1. hydroxylated (001) surface of anatase TiO2, bearing 4.7 terminal OH groups per square nanometre, reaction OH* + MeSO3H → O3SMe* + H2O (surface group's replacement), 1.28 nm² cell: r2SCAN+rVV10 (remark: the saddle covers only a later part of the step) q_Bader of the reacting Ti atom at the TS 2.32 e, q_Bader of the reacting H atom at the TS 0.65 e
2. α-quartz SiO2 in P3221, Zr on Si's site next to interstitial Li, charge 0, spin 1/2, about C2 symmetry, nucleus: Zr with 4 O at 1.95 to 2.08 Å, part of the defect and with the most spin: r2SCAN on HSE06 geometries net unpaired spin inside the atomic Voronoi polyhedron 0.661 electrons
3. ordered Hf0.5Zr0.5O2 in Pc, (C_O–H_i) defect complex, on the O site with 2 Hf + 2 Zr neighbours at a mean 2.19 Å, net spin 1 μB at charge 0 and 0 μB at charge -1, in a metastable form at charge 0: r2SCAN (remark: one charge is never the lowest (negative U); the host also self-traps holes; such values missed their lab check) FWHM at 0 K of the luminescence from hole capture by a centre of charge -1 0.47 eV
4. protolytic elimination of HF from Ru(NH2)F4 + NH3 to form Ru(NH2)2F3 in the gas phase: transition-state theory with Eckart tunneling on PW6B95-D3(BJ)//ωB97X-D3(BJ) (remark: the same calculation in ωB97M-V missed its lab check on rates; overstated, as the saddle lies below the reactants) log10 of the bimolecular rate constant in cm³/(molecule·s) at 100 °C (high-pressure limit) -10.0, log10 of the bimolecular rate constant in cm³/(molecule·s) at 200 °C (high-pressure limit) -10.7, log10 of the bimolecular rate constant in cm³/(molecule·s) at 300 °C (high-pressure limit) -11.2, log10 of the bimolecular rate constant in cm³/(molecule·s) at 400 °C (high-pressure limit) -11.6
5. gas-phase dissociative ionization e⁻ + ScEt2(OH) → ScEt(OH)⁺ + C2H5 + 2 e⁻: r2SCAN-D4//ωB97X-D3(BJ) (remark: not checked against measurements) thermochemical threshold Eth(0 K) 8.16 eV
6. ordered In0.125Al0.875N in Cm, Pt_Al center, an ordered alloy, on the 2a site with 4 N neighbours at a mean 1.91 Å, with chemical potentials relative to the elements of -1.88 eV for Pt and -3.06 eV for Al: r2SCAN with HSE06 band edges (remark: an unsure finite-size correction; not checked against measurements) defect formation energy at the valence band maximum (q = -3) 16.30 eV
7. tungsten thermal ALD on W(110), precursor WO2Cl2, second reactant HI, third reactant H2, doses: 10 Pa for 2 s then 100 Pa for 10 s then 100 Pa for 10 s, with 5 s purges: a mean-field microkinetic model on r2SCAN+rVV10//rev-vdW-DF2 (worse than guessing on published processes) (remark: this model missed its lab check; saturation is unsure, as dense layers rebuild the surface; no growth of W; that may be false, as this functional puts deposition too far uphill) net W deposition per ALD cycle at 100 °C 0.00 atoms/nm², net W deposition per ALD cycle at 200 °C 0.00 atoms/nm², net W deposition per ALD cycle at 300 °C 0.00 atoms/nm², net W deposition per ALD cycle at 400 °C 0.00 atoms/nm²
8. monoclinic hafnium dioxide, (Ca_Hf–N_O) defect complex, charge +1, spin 1, on the O site with 3 Hf at a mean 2.08 Å, about C1 symmetry, nucleus: N with 1 O at 1.26 Å, 2 Hf at 2.30 to 2.93 Å and 1 Ca at 2.37 Å, part of the defect and with the most spin: HSE06 ¹⁴N isotropic hyperfine coupling constant 24.9 MHz, ¹⁴N dipolar HFCC A_dip (A∥ = A_iso + 2A_dip) -19.2 MHz, ¹⁴N NQCC 2.09 MHz, EFG asymmetry parameter η 0.42, net unpaired spin inside the atomic Voronoi polyhedron 1.331 electrons, net s-electron spin within the atom's projector augmented-wave sphere 0.034 electrons
9. amorphous indium gallium oxide with an atomic In:Ga ratio of 1:1, O atom (neighbours Ga at 1.84 Å (which has 4 O), In at 2.11 Å (3 O), In at 2.13 Å (5 O); 1.97 Å from the defect) at an O vacancy with one H 3.4 Å away (charge -1; as H on metal; the missing O was bonded to 3 In and 1 Ga; the metals nearest to the vacant site are In at 1.5 Å, In at 2.0 Å, Ga at 2.2 Å, In at 3.3 Å and Ga at 3.6 Å): r2SCAN (remark: not checked against measurements; a learned potential made the glass; metals trap two of the electrons, and in HSE06 such forms are almost never as stable as charge +1; without the cell's charged background, about 0.2 eV higher per unit of positive charge; with the core hole its sign may differ) initial-state ΔBE(O 1s) vs. the O mean in the defect-free film -0.03 eV, initial-state chemical shift of the O 1s XPS binding energy from the same atom's defect-free value -0.78 eV
10. sapphire (aluminium oxide), Te_O center, net spin 1 μB at charge +1 and 0 μB at charge 0: HISS (remark: this method missed its lab check) (0/+) donor level above the valence band 4.26 eV, (0/+) donor level below the conduction band 5.18 eV
11. Ta(110) whose terrace holds 0.8 Br atoms per nm², etch step *Ta + *Br → TaBr(g) (the Ta is an adatom, and takes Br from the terrace), 1.23 nm² cell: r2SCAN+rVV10 (remark: the open-shell product is less sure) ΔE_ZPE for the reaction to the separated products -0.04 eV
12. decomposition of surface-bound HCOOH to surface-bound CHOH and O on Mo(321) with 5.4 coadsorbed I atoms per nm², 1.11 nm² cell: optB88-vdW//rev-vdW-DF2 (remark: the same calculation in rev-vdW-DF2 missed its lab check on clean surfaces' barriers; the layer rearranges into a higher form than its reference, and a lower one may exist; any barrier to entering the layer is left out) ETS − E(gas-phase reactant) -0.33 eV
13. monoclinic zirconium oxide in P21/c, (N_O–Y_Zr) defect complex, charge +3, spin 1/2, on the O site with 3 Zr at a mean 2.09 Å, about C1 symmetry, nucleus: Zr with 7 O at 2.02 to 2.35 Å, 3.15 Å from the atom with the most spin: HSE06 (remark: the isotropic part is numerically unsure by about 3 MHz; the isotropic part lacks core polarization) smallest-magnitude principal value of the ⁹¹Zr hyperfine tensor -11.8 MHz, intermediate-magnitude principal value of the ⁹¹Zr hyperfine tensor -12.1 MHz, largest-magnitude principal value of the ⁹¹Zr hyperfine tensor -18.6 MHz
14. atomic H adsorbed on Ru(0001) precovered with 1.3 cod per nm², 1.59 nm² cell, cod: 1,5-cyclooctadiene: rev-vdW-DF2 shortest H-Ru distance (adsorbate H, surface Ru) 1.90 Å
15. h-BN in P63/mmc, C on N's site next to interstitial H, at the measured lattice, charge -1, spin 1/2, about C3v symmetry, nucleus: C with 1 H at 1.29 Å and 3 B at 1.51 Å, part of the defect, 1.29 Å from the atom with the most spin: HSE06 (remark: this charge is never the stable one) isotropic HFCC for ¹³C 95.3 MHz, ¹³C anisotropic hyperfine parameter b (A∥ = a + 2b) 3.77 MHz, net unpaired spin inside the atomic Voronoi polyhedron 0.075 electrons, net s-electron spin within the atom's projector augmented-wave sphere 0.013 electrons, PAW-sphere p spin population of the atom 0.017 electrons
16. polar orthorhombic (Pca21) HfO2 with La on 6.25% of the cation sites and compensating vacancies on 1.56% of the O sites, (111) film at +3% biaxial strain, one quasi-random Hf30La2O63 cell, single domain, axis 1 the long one and 3 along the polarization as counted from fluorite: r2SCAN+rVV10 (remark: not checked against measurements) second-order elastic constant C44 75 GPa, second-order elastic constant C55 31 GPa, second-order elastic constant C66 78 GPa
17. ScN (scandium(III) nitride) in Fm-3m, in shear on (110) along [1-10], other stresses relaxed: r2SCAN relative change in shear-plane spacing at 1.4% shear strain 0.0 %, relative change in shear-plane spacing at 3.5% shear strain 0.1 %
18. o-HfO2(100) on a-SiO2, O atom (bonded to 1 H at 0.96 Å, 1 Si at 1.67 Å and 1 Hf at 2.30 Å; bonded to the added H; 0.9 Å into the amorphous SiO2 from the interface) at interstitial H (charge +1; 1.4 Å into the amorphous SiO2 from the interface) in a stack: HSE06 (remark: one small model of the interface) ground-state intrinsic atomic orbital (IAO) charge on the oxygen atom -0.78 e
19. pristine cobalt (0001) substrate, Al atom (bonded to 3 Cl, and to Co of the surface) of intact adsorbed AlCl3, coverage 1.19 per nm²: PBEsol ΔSCF on r2SCAN+rVV10 geometries (remark: its lab check passed, but had no case like this; its calibration, in a metal, may not carry over; at best metastable, as a reacted form is lower) Al 2p3/2 binding energy (referenced to the Fermi level, calibrated to one measured line) 73.70 eV
20. diamond-cubic Ge in Fd-3m, Hg on Ge's site, at the measured lattice, charge -1, spin 1/2, about Cs symmetry, nucleus: Ge with 4 Ge at 2.45 Å, 3.94 Å from the atom with the most spin, mean of 2 alike: r2SCAN on HSE06 geometries (remark: probably depends on the cell's size; sensitive to the k-mesh; the isotropic part lacks core polarization) isotropic component of the germanium-73 hyperfine tensor -6.43 MHz, b(⁷³Ge) (hyperfine tensor with A∥ = a + 2b) -2.10 MHz
21. Co(CO)3(NO)* → Co(CO)2(NO)* + CO* on Co-precovered, Si-terminated CoSi2(111) (5.4 Co/nm²), 1.12 nm² cell: optB88-vdW//rev-vdW-DF2 (remark: the same calculation in rev-vdW-DF2 missed its lab check on clean surfaces' barriers; no saddle was found on the path; it binds differently on the clean surface; the clean surface's value is doubtful) ΔE_max of the proposed path (covered − clean surface, gas-phase reference) -2.89 eV
22. an adlayer of NH on Rh(100), 1.16 nm² cell: rev-vdW-DF2 (remark: the surface itself rearranges; lies above a mixture of thinner and denser layers in rev-vdW-DF2) electron work function at a surface coverage of 10.3 nm⁻² 3.08 eV, layer-averaged Bader charge of the adsorbates at a surface density of 10.3 nm⁻² -0.56 e
23. otherwise clean InP(110), reaction Ga(CH3)2* → GaCH3* + CH3* (decomposition of an adsorbed fragment; the group's CH3 moves to a surface In atom that is bonded to its site, and its Ga atom bonds to a surface P atom that is two bonds from its site) at two bonded surface atoms (In-CH3 and P-Ga(CH3)2), 1.47 nm² cell: r2SCAN+rVV10 (remark: not checked against measurements) energy of the products relative to the reactants 0.34 eV, E_rxn to the product, at the best site located 0.25 eV
24. amorphous In-Ga-Zn oxide (In:Ga:Zn = 1:4:1), Ga atom (bonded to 4 O at 1.81 to 1.88 Å), defect-free, quenched sample 3: HSE06 on r2SCAN geometries (remark: such values missed their lab check; a learned potential made the glass; the sign means little, as η is near 1) C_Q(⁷¹Ga) 15.3 MHz
25. Ti(CH3)Cl* → TiCl* + CH3* on Al-terminated Al3Ti(110) with 5.7 Al(CH3) nm⁻² preadsorbed, 1.4 nm² cell: harmonic transition-state theory on r2SCAN+rVV10//rev-vdW-DF2 (remark: the same calculation in rev-vdW-DF2 missed its lab check on clean surfaces' barriers; the layer rearranges into a lower form than its reference; the layer has a lower arrangement that the search missed; the saddle has no imaginary mode on a rigid slab; the search may have missed a lower arrangement of the layer) log10 of the backward rate constant in site⁻¹ s⁻¹ at 300 °C and unit coverages 5.7
26. Al3Ru2 in I4/mmm, copper diffusing by the vacancy mechanism, on Ru's site, paired with a vacancy of Ru, rich limits set by the pure elements or spontaneous vacancies, ignoring other compounds: r2SCAN (remark: this method missed its lab check; an upper bound; diffusion in real samples may be far faster) diffusion activation energy at the equilibrium vacancy concentration under Ru-rich conditions 5.65 eV, diffusion activation energy at the equilibrium vacancy concentration under Al-rich conditions 3.73 eV
27. SiO2 on the polar faces of 4H-SiC, Si dangling bond (backed by three C) with P in place of the Si (charge 0; 0.6 Å into the 4H-SiC from the interface at the Si face (0001) of 4H-SiC; nearest its centre are P at 0.0 Å, C at 1.9 Å and C at 1.9 Å) in a stack: PBEsol on HSE06 geometries (remark: atoms' shifts narrowly missed their lab check; one small model of the interface) defect-induced C 1s XPS binding energy shift in the initial-state approximation for an atom located 1.9 Å from the center of the defect, ranked 3rd of the 3 types there in descending order of value 0.38 eV, defect-induced ΔEB(C 1s) (initial state, one atom 1.9 Å from the defect center, 2nd highest of 3 distinct values there) 0.47 eV, initial-state C 1s core-electron binding energy shift (ΔCEBE) induced by the defect on one atom lying 1.9 Å from its centre, the highest in value of 3 classes at that radius 0.53 eV, mean initial-state Si 2p core-electron binding energy shift (ΔCEBE) induced by the defect on 2 atoms lying 3.0 Å from its centre, the lower in value of 2 classes at that radius 0.01 eV, initial-state Si 2p core-level shift (CLS) in binding energy due to the defect for a single atom at 3.0 Å from its centre (higher in value of 2 inequivalent sites there) 0.07 eV, Si 2p ΔBE due to the defect (initial state, single atom, r = 3.1 Å from the defect centre) 0.07 eV
28. amorphous indium gallium oxide with an atomic In:Ga ratio of 2:1, O atom (bonded to 3 In and 1 Ga; 2.87 Å from the defect) at two interstitial H from a split H2 (charge 0; as one H on metal and a hydroxyl; the metals nearest to either H are In at 1.7 Å, Ga at 2.5 Å, In at 2.7 Å, In at 2.8 Å and In at 3.0 Å): r2SCAN (remark: not checked against measurements; a learned potential made the glass; with the core hole its sign may differ) initial-state ΔBE(O 1s) vs. the O mean in the defect-free film 0.30 eV, initial-state chemical shift of the O 1s XPS binding energy from the same atom's defect-free value -0.02 eV
29. HfN (hafnium(III) nitride) in Fm-3m, Pd_N center: optB86b-vdW on r2SCAN geometries (remark: not checked against measurements) solution energy of Pd relative to bulk Pd and N2 6.45 eV
30. amorphous In-Ga-Zn oxide (In:Ga:Zn = 2:1:2), Ga atom (bonded to 5 O; 3.19 Å from the defect) at interstitial H (charge -1; as a hydroxyl; nearest metals Ga at 2.3 Å, Ga at 2.5 Å, Ga at 2.6 Å, Zn at 2.6 Å and In at 2.6 Å): HSE06 on r2SCAN geometries (remark: such values missed their lab check; a learned potential made the glass; metals trap two of the electrons, and in HSE06 such forms are almost never as stable as charge +1; includes a lasting rearrangement of the glass) C_Q(⁷¹Ga) -16.6 MHz
31. gaseous ZnMe(hmds), name: (bis(trimethylsilyl)amido)(methyl)zinc: binary-encounter-Bethe (BEB) theory on G0W0 levels//ωB97X-D3(BJ) (remark: not checked against measurements) rate coefficient for ionization by electron impact (Maxwell–Boltzmann distribution, k_BT_e = 2 eV) 8.2e-16 m³/s, rate coefficient for ionization by electron impact (Maxwell–Boltzmann distribution, k_BT_e = 3 eV) 6.8e-15 m³/s, rate coefficient for ionization by electron impact (Maxwell–Boltzmann distribution, k_BT_e = 5 eV) 4.6e-14 m³/s, rate coefficient for ionization by electron impact (Maxwell–Boltzmann distribution, k_BT_e = 10 eV) 2.4e-13 m³/s
32. gas-phase reaction of Rh(C2H4)2(acac) with HF to give RhH(C2H4)2(acac)F, acac: acetylacetonate: ωB97X-D3(BJ) 298 K reaction entropy at 1 bar -128.8 J/(mol K), vibrational zero-point term in ΔrH 2.7 kJ/mol